DFT results

compound  space group  case  theory  remark  result
Sn₂YLa  P4/mmm, No. 123  on the lattice of LaYAl2  DFT (PBEsol)  -  basal-plane ρλ 8.837 10⁻¹⁶ Ω m²; out-of-plane (c-axis) ρλ product 10.19 10⁻¹⁶ Ω m²
HfZn  P4/mmm  on the lattice of TiZn  optB88-vdW  -  basal-plane ρλ 6.011 10⁻¹⁶ Ω m²; out-of-plane (c-axis) ρλ product 13.85 10⁻¹⁶ Ω m²
PtRu₂  I4/mmm, No. 139  -  SOGGA  -  basal-plane ρλ 4.344 10⁻¹⁶ Ω m²; out-of-plane (c-axis) ρλ product 9.837 10⁻¹⁶ Ω m²
L1₁-ordered CuPt  -  -  BEEF-vdW  -  basal-plane ρλ 6.953 10⁻¹⁶ Ω m²; out-of-plane (c-axis) ρλ product 15.51 10⁻¹⁶ Ω m²
NiPt₂Ti  I4/mmm, No. 139  -  DFT (PBEsol)  -  basal-plane ρλ 15.28 10⁻¹⁶ Ω m²; out-of-plane (c-axis) ρλ product 10.24 10⁻¹⁶ Ω m²
ordered Zr₀.₅Ti₁.₅Ge  I4mm, No. 107  -  DFT (PBEsol)  -  basal-plane ρλ 10.28 10⁻¹⁶ Ω m²; out-of-plane (c-axis) ρλ product 12.90 10⁻¹⁶ Ω m²; polycrystalline Poisson's ratio ν (Hill average) 0.300
ordered Hf₀.₅Zr₁.₅Pd  P4mm, No. 99  -  DFT (PBEsol)  -  basal-plane ρλ 11.98 10⁻¹⁶ Ω m²; out-of-plane (c-axis) ρλ product 15.01 10⁻¹⁶ Ω m²; polycrystalline Poisson's ratio ν (Hill average) 0.332; longitudinal sound velocity v_l (polycrystalline) 4.667 km/s; aggregate shear-wave velocity V_S 2.341 km/s; Debye temperature from elastic constants 291.6 K
Pt₂Os  P3̄m1, No. 164  -  BEEF-vdW  -  basal-plane ρλ 4.828 10⁻¹⁶ Ω m²; out-of-plane (c-axis) ρλ product 6.482 10⁻¹⁶ Ω m²
InTiSeS  R3m, No. 160  -  DFT (PBEsol)  -  basal-plane ρλ 13.94 10⁻¹⁶ Ω m²; out-of-plane (c-axis) ρλ product 46.87 10⁻¹⁶ Ω m²
RuTaN  P4/nmm, No. 129  -  DFT (PBEsol)  -  basal-plane ρλ 6.648 10⁻¹⁶ Ω m²; out-of-plane (c-axis) ρλ product 24.65 10⁻¹⁶ Ω m²; polycrystalline Poisson's ratio ν (Hill average) 0.278; longitudinal sound velocity v_l (polycrystalline) 6.242 km/s; aggregate shear-wave velocity V_S 3.460 km/s; Debye temperature from elastic constants 504.4 K
YAlGe  P-6m2  -  GAM  doubtful: it relaxed to a cell whose proportions differ from the given one's by over 8%  basal-plane ρλ 17.21 10⁻¹⁶ Ω m²; out-of-plane (c-axis) ρλ product 8.097 10⁻¹⁶ Ω m²
RuWV₄  P4/mmm, No. 123  -  DFT (PBEsol)  -  basal-plane ρλ 7.790 10⁻¹⁶ Ω m²; out-of-plane (c-axis) ρλ product 12.80 10⁻¹⁶ Ω m²; polycrystalline Poisson's ratio ν (Hill average) 0.331; longitudinal sound velocity v_l (polycrystalline) 6.074 km/s; aggregate shear-wave velocity V_S 3.051 km/s; Debye temperature from elastic constants 429.2 K
AgLa2Y  P4mm  on the lattice of MgLa2Y  DFT (PBEsol)  -  basal-plane ρλ 10.00 10⁻¹⁶ Ω m²; out-of-plane (c-axis) ρλ product 15.62 10⁻¹⁶ Ω m²
Y3ZnCu2  P4/mmm  -  DFT (PBEsol)  -  basal-plane ρλ 13.19 10⁻¹⁶ Ω m²; out-of-plane (c-axis) ρλ product 15.87 10⁻¹⁶ Ω m²; polycrystalline Poisson's ratio ν (Hill average) 0.283; longitudinal sound velocity v_l (polycrystalline) 4.506 km/s; aggregate shear-wave velocity V_S 2.479 km/s; Debye temperature from elastic constants 300.0 K
Ba2SiAl  R3m  on the lattice of Ba2GaAl  r2SCAN meta-GGA  -  basal-plane ρλ 20.73 10⁻¹⁶ Ω m²; out-of-plane (c-axis) ρλ product 43.15 10⁻¹⁶ Ω m²
InCuSb  P3m1, No. 156  on the lattice of AuInSb  DFT (PBEsol)  -  basal-plane ρλ 10.14 10⁻¹⁶ Ω m²; out-of-plane (c-axis) ρλ product 10.05 10⁻¹⁶ Ω m²
B2 RuAl  Pm-3m  -1.5% uniaxial strain along [111]  DFT (PBEsol)  -  basal-plane ρλ 5.524 10⁻¹⁶ Ω m²; out-of-plane (c-axis) ρλ product 5.444 10⁻¹⁶ Ω m²; energy difference ΔE with respect to the unstrained lattice 3.344 meV per atom; σ (uniaxial, tension positive) -5.558 GPa
GaZnTiTa  I4̄m2, No. 119  -  r2SCAN meta-GGA  -  basal-plane ρλ 8.715 10⁻¹⁶ Ω m²; out-of-plane (c-axis) ρλ product 19.19 10⁻¹⁶ Ω m²
TiV3  P4/mmm  -  r2SCAN meta-GGA  -  basal-plane ρλ 3.866 10⁻¹⁶ Ω m²; out-of-plane (c-axis) ρλ product 3.661 10⁻¹⁶ Ω m²
GaSrSi  P6̄m2, No. 187  -  AM05  -  basal-plane ρλ 15.68 10⁻¹⁶ Ω m²; out-of-plane (c-axis) ρλ product 30.13 10⁻¹⁶ Ω m²
TiCu2Sn  I4/mmm  on the lattice of TiPd2Sn  DFT (PBEsol)  -  basal-plane ρλ 11.69 10⁻¹⁶ Ω m²; out-of-plane (c-axis) ρλ product 10.99 10⁻¹⁶ Ω m²
LuCaTeSe  R3m, No. 160  -  r2SCAN meta-GGA  -  basal-plane ρλ 17.48 10⁻¹⁶ Ω m²; out-of-plane (c-axis) ρλ product 30.89 10⁻¹⁶ Ω m²
AlPtTa  I4mm, No. 107  -  r2SCAN+D3(BJ)  -  basal-plane ρλ 17.65 10⁻¹⁶ Ω m²; out-of-plane (c-axis) ρλ product 31.08 10⁻¹⁶ Ω m²
GaCu₂Zr  P4/mmm, No. 123  -  r2SCAN meta-GGA  -  basal-plane ρλ 12.35 10⁻¹⁶ Ω m²; out-of-plane (c-axis) ρλ product 5.510 10⁻¹⁶ Ω m²
AgZrNb  I4mm, No. 107  on the lattice of HfZrAg  DFT (PBEsol)  -  basal-plane ρλ 8.344 10⁻¹⁶ Ω m²; out-of-plane (c-axis) ρλ product 11.15 10⁻¹⁶ Ω m²
Ga₂In  I4/mmm, No. 139  on the lattice of InSn2  DFT (PBEsol)  doubtful: it relaxed to a cell whose proportions differ from the given one's by over 8%  basal-plane ρλ 7.653 10⁻¹⁶ Ω m²; out-of-plane (c-axis) ρλ product 11.18 10⁻¹⁶ Ω m²
fluorite-type cobalt disilicide  -  +1% biaxial strain in the (001) plane  r2SCAN meta-GGA  -  basal-plane ρλ 9.262 10⁻¹⁶ Ω m²; out-of-plane (c-axis) ρλ product 9.728 10⁻¹⁶ Ω m²; energy difference ΔE with respect to the unstrained lattice 1.752 meV per atom; mean biaxial stress (tension positive) 2.297 GPa
AlCuIr₂  P4mm, No. 99  on the lattice of Ag2CuAl  r2SCAN meta-GGA  -  basal-plane ρλ 7.274 10⁻¹⁶ Ω m²; out-of-plane (c-axis) ρλ product 33.32 10⁻¹⁶ Ω m²
Sc₂SbSe  R3m, No. 160  on the lattice of Sc2SbTe  DFT (PBEsol)  -  basal-plane ρλ 15.71 10⁻¹⁶ Ω m²; out-of-plane (c-axis) ρλ product 40.86 10⁻¹⁶ Ω m²
Ag2Cu3In  P-62m  -  DFT (PBEsol)  -  basal-plane ρλ 10.79 10⁻¹⁶ Ω m²; out-of-plane (c-axis) ρλ product 7.423 10⁻¹⁶ Ω m²; polycrystalline Poisson's ratio ν (Hill average) 0.371; longitudinal sound velocity v_l (polycrystalline) 4.227 km/s; aggregate shear-wave velocity V_S 1.912 km/s; Debye temperature from elastic constants 261.4 K
MgScHf  P3m1  -  optPBE-vdW  -  basal-plane ρλ 17.50 10⁻¹⁶ Ω m²; out-of-plane (c-axis) ρλ product 36.02 10⁻¹⁶ Ω m²
SrLaAg2P2  P-3m1  -  DFT (PBEsol)  -  basal-plane ρλ 24.05 10⁻¹⁶ Ω m²; out-of-plane (c-axis) ρλ product 66.58 10⁻¹⁶ Ω m²; polycrystalline Poisson's ratio ν (Hill average) 0.268; longitudinal sound velocity v_l (polycrystalline) 4.576 km/s; aggregate shear-wave velocity V_S 2.575 km/s; Debye temperature from elastic constants 303.8 K